Calculated properties

[r²SCAN] amorphous oxide of In and Zn in the atomic ratio 1:3, Zn atom (bonded to 4 O; 3.57 Å from the defect) at an O vacancy holding two H (charge 0; as two H on metals; the missing O was bonded to 1 In and 3 Zn; nearest metals Zn at 2.1 Å, Zn at 2.1 Å, Zn at 2.3 Å, In at 2.3 Å and Zn at 3.2 Å) (remark: not checked against measurements; a learned potential made the glass; with the core hole its sign may differ): initial-state Zn 1s core-level binding energy shift relative to the Zn average in the defect-free film = -0.17 eV, initial-state chemical shift of the Zn 1s XPS binding energy from the same atom's defect-free value = -0.04 eV
[r²SCAN] amorphous InGaZnO4 generated with a cooling rate of 3 K/ps, Zn atom (bonded to 4 O; 3.40 Å from the defect) at interstitial H (charge -1; as H on metal; nearest metals Zn at 1.7 Å, Ga at 1.8 Å, Ga at 3.0 Å, Zn at 3.3 Å and Ga at 3.3 Å) (remark: not checked against measurements; a learned potential made the glass; usually not the lowest form at this charge; includes a lasting rearrangement of the glass; without the cell's charged background, about 0.2 eV higher per unit of positive charge; with the core hole its sign may differ): initial-state Zn 1s core-level binding energy shift relative to the Zn average in the defect-free film = 0.09 eV, initial-state chemical shift of the Zn 1s XPS binding energy from the same atom's defect-free value = -0.14 eV
[r²SCAN] amorphous In-Ga-Zn-O (In:Ga:Zn = 1:1:4), Zn atom (bonded to 4 O; 2.64 Å from the defect) at an O vacancy holding two H (charge +2; as one H on metal and a hydroxyl; the missing O was bonded to 4 Zn; nearest metals Zn at 2.0 Å, Zn at 2.3 Å, Zn at 2.3 Å, Zn at 2.3 Å and Zn at 3.5 Å) (remark: not checked against measurements; a learned potential made the glass; without the cell's charged background, about 0.2 eV higher per unit of positive charge; with the core hole its sign may differ): initial-state Zn 1s core-level binding energy shift relative to the Zn average in the defect-free film = -0.27 eV, initial-state chemical shift of the Zn 1s XPS binding energy from the same atom's defect-free value = -0.03 eV
[r²SCAN] amorphous In-Ga-Zn oxide (In:Ga:Zn = 2:1:1), Zn atom (bonded to 3 O; to 4 O without the defect; 1.57 Å from the defect) at an O vacancy holding one H (charge -1; as H on metal; the missing O was bonded to 1 Ga and 2 Zn; nearest metals Zn at 1.6 Å, Ga at 1.6 Å, Zn at 2.2 Å, Zn at 2.6 Å and In at 3.3 Å) (remark: not checked against measurements; a learned potential made the glass; the structure isn't a minimum in HSE06; it may ionize in a larger cell; metals trap two of the electrons, and in HSE06 such forms are almost never as stable as charge +1; without the cell's charged background, about 0.2 eV higher per unit of positive charge; with the core hole its sign may differ): initial-state Zn 1s core-level binding energy shift relative to the Zn average in the defect-free film = 0.28 eV, initial-state chemical shift of the Zn 1s XPS binding energy from the same atom's defect-free value = 0.74 eV
[r²SCAN] amorphous In-Ga-Zn-O (In:Ga:Zn = 5:1:6), Zn atom (bonded to 4 O; 2.38 Å from the defect) at interstitial H (charge -1; as a hydroxyl; nearest metals Zn at 2.3 Å, Zn at 2.4 Å, In at 2.7 Å, In at 2.7 Å and In at 3.1 Å) (remark: not checked against measurements; a learned potential made the glass; metals trap two of the electrons, and in HSE06 such forms are almost never as stable as charge +1; includes a lasting rearrangement of the glass; without the cell's charged background, about 0.2 eV higher per unit of positive charge; with the core hole its sign may differ): initial-state Zn 1s core-level binding energy shift relative to the Zn average in the defect-free film = 0.25 eV, initial-state chemical shift of the Zn 1s XPS binding energy from the same atom's defect-free value = 0.01 eV
[r²SCAN] amorphous In-Ga-Zn-O (In:Ga:Zn = 2:1:2), Zn atom (bonded to 4 O; 3.30 Å from the defect) at interstitial H (charge -1; as H on metal; nearest metals In at 1.9 Å, In at 2.0 Å, Zn at 3.1 Å, Zn at 3.3 Å and Zn at 3.5 Å) (remark: not checked against measurements; a learned potential made the glass; usually not the lowest form at this charge; includes a lasting rearrangement of the glass; without the cell's charged background, about 0.2 eV higher per unit of positive charge; with the core hole its sign may differ): initial-state Zn 1s core-level binding energy shift relative to the Zn average in the defect-free film = 0.08 eV, initial-state chemical shift of the Zn 1s XPS binding energy from the same atom's defect-free value = 0.03 eV
[r²SCAN] amorphous In-Ga-Zn-O (In:Ga:Zn = 1:1:2), Zn atom (bonded to 4 O; 2.91 Å from the defect) at an O vacancy holding one H (charge -1; as H on metal; the missing O was bonded to 1 Ga and 2 Zn; nearest metals Zn at 1.6 Å, Zn at 1.9 Å, Ga at 2.0 Å, Zn at 2.9 Å and Ga at 3.3 Å) (remark: not checked against measurements; a learned potential made the glass; it may ionize in a larger cell; metals trap two of the electrons, and in HSE06 such forms are almost never as stable as charge +1; without the cell's charged background, about 0.2 eV higher per unit of positive charge; with the core hole its sign may differ): initial-state Zn 1s core-level binding energy shift relative to the Zn average in the defect-free film = -0.22 eV, initial-state chemical shift of the Zn 1s XPS binding energy from the same atom's defect-free value = -0.21 eV
[r²SCAN] amorphous In-Ga-Zn oxide (In:Ga:Zn = 1:2:1), Zn atom (bonded to 4 O; 3.49 Å from the defect) at an O vacancy holding one H (charge -1; as H on metal; the missing O was bonded to 1 In, 1 Ga and 1 Zn; nearest metals In at 2.0 Å, Zn at 2.1 Å, Ga at 2.6 Å, Ga at 3.2 Å and Zn at 3.5 Å) (remark: not checked against measurements; a learned potential made the glass; metals trap two of the electrons, and in HSE06 such forms are almost never as stable as charge +1; includes a lasting rearrangement of the glass; without the cell's charged background, about 0.2 eV higher per unit of positive charge; with the core hole its sign may differ): initial-state Zn 1s core-level binding energy shift relative to the Zn average in the defect-free film = 0.05 eV, initial-state chemical shift of the Zn 1s XPS binding energy from the same atom's defect-free value = 0.05 eV
[r²SCAN] amorphous oxide of Ga and Zn in the atomic ratio 2:1, Zn atom (bonded to 4 O; 4.00 Å from the defect) (the higher in shift of 2 such) at an O vacancy (charge 0; the missing O was bonded to 3 Ga; nearest metals Ga at 1.4 Å, Ga at 1.6 Å, Ga at 2.3 Å, Ga at 3.4 Å and Zn at 3.4 Å) (remark: not checked against measurements; a learned potential made the glass; with the core hole its sign may differ): initial-state Zn 1s core-level binding energy shift relative to the Zn average in the defect-free film = 0.05 eV, initial-state chemical shift of the Zn 1s XPS binding energy from the same atom's defect-free value = -0.08 eV
[r²SCAN] amorphous oxide of In and Zn in the atomic ratio 1:2, Zn atom (bonded to 3 O; to 4 O without the defect; 2.04 Å from the defect) at an O vacancy (charge 0; the missing O was bonded to 1 In and 3 Zn; nearest metals In at 1.9 Å, Zn at 2.0 Å, Zn at 2.5 Å, Zn at 2.6 Å and Zn at 3.3 Å) (remark: not checked against measurements; a learned potential made the glass; the structure isn't a minimum in HSE06; includes a lasting rearrangement of the glass; with the core hole its sign may differ): initial-state Zn 1s core-level binding energy shift relative to the Zn average in the defect-free film = 0.48 eV, initial-state chemical shift of the Zn 1s XPS binding energy from the same atom's defect-free value = 0.82 eV
[r²SCAN] amorphous In-Zn oxide (In:Zn = 1:1), Zn atom (bonded to 4 O; 3.00 Å from the defect) at an O vacancy (charge +2; the missing O was bonded to 1 In and 3 Zn; nearest metals Zn at 2.3 Å, Zn at 2.3 Å, Zn at 2.5 Å, In at 2.5 Å and Zn at 3.0 Å) (remark: not checked against measurements; a learned potential made the glass; without the cell's charged background, about 0.2 eV higher per unit of positive charge; with the core hole its sign may differ): initial-state Zn 1s core-level binding energy shift relative to the Zn average in the defect-free film = -0.04 eV, initial-state chemical shift of the Zn 1s XPS binding energy from the same atom's defect-free value = 0.05 eV
[r²SCAN] amorphous In-Ga-Zn-O (In:Ga:Zn = 1:3:2), Zn atom (with a share of the trapped electrons; neighbours O at 1.92, 2.04 and 2.10 Å; nearest metal In at 2.52 Å; 4.68 Å from the defect) at an O vacancy holding one H (charge -1; as H on metal; the missing O was bonded to 1 In, 1 Ga and 2 Zn; nearest metals Ga at 1.5 Å, Zn at 1.9 Å, Zn at 2.6 Å, In at 2.7 Å and Ga at 3.6 Å) (remark: not checked against measurements; a learned potential made the glass; it may ionize in a larger cell; metals trap two of the electrons, and in HSE06 such forms are almost never as stable as charge +1; without the cell's charged background, about 0.2 eV higher per unit of positive charge; with the core hole its sign may differ): initial-state Zn 1s core-level binding energy shift relative to the Zn average in the defect-free film = 0.49 eV, initial-state chemical shift of the Zn 1s XPS binding energy from the same atom's defect-free value = 0.01 eV
[r²SCAN] amorphous oxide of Ga and Zn in the atomic ratio 1:1, Zn atom (bonded to 3 O and 1 H; to 4 O without the defect; 1.83 Å from the defect) at an O vacancy holding two H (charge 0; as two H on metals; the missing O was bonded to 2 Ga and 2 Zn; nearest metals Ga at 1.9 Å, Zn at 2.3 Å, Zn at 2.7 Å, Zn at 3.0 Å and Ga at 3.0 Å) (remark: not checked against measurements; a learned potential made the glass; with the core hole its sign may differ): initial-state Zn 1s core-level binding energy shift relative to the Zn average in the defect-free film = 0.53 eV, initial-state chemical shift of the Zn 1s XPS binding energy from the same atom's defect-free value = 0.15 eV
[r²SCAN] amorphous In-Ga-Zn oxide (In:Ga:Zn = 4:2:3), Zn atom (bonded to 4 O; to 5 O without the defect; 3.86 Å from the defect) at interstitial H (charge +1; as a hydroxyl; nearest metals Zn at 2.3 Å, Zn at 2.4 Å, Zn at 2.4 Å, In at 2.5 Å and Ga at 3.0 Å) (remark: not checked against measurements; a learned potential made the glass; without the cell's charged background, about 0.2 eV higher per unit of positive charge; with the core hole its sign may differ): initial-state Zn 1s core-level binding energy shift relative to the Zn average in the defect-free film = -0.04 eV, initial-state chemical shift of the Zn 1s XPS binding energy from the same atom's defect-free value = 0.25 eV
[r²SCAN] amorphous In-Ga-Zn-O (In:Ga:Zn = 1:3:6), Zn atom (bonded to 4 O and 1 H; to 4 O without the defect; 1.75 Å from the defect) at an O vacancy holding one H (charge -1; as H on metal; the missing O was bonded to 1 Ga and 3 Zn; nearest metals Zn at 1.4 Å, Zn at 1.4 Å, Zn at 1.6 Å, Zn at 3.4 Å and Zn at 3.4 Å) (remark: not checked against measurements; a learned potential made the glass; metals trap two of the electrons, and in HSE06 such forms are almost never as stable as charge +1; without the cell's charged background, about 0.2 eV higher per unit of positive charge; with the core hole its sign may differ): initial-state Zn 1s core-level binding energy shift relative to the Zn average in the defect-free film = -0.41 eV, initial-state chemical shift of the Zn 1s XPS binding energy from the same atom's defect-free value = -0.19 eV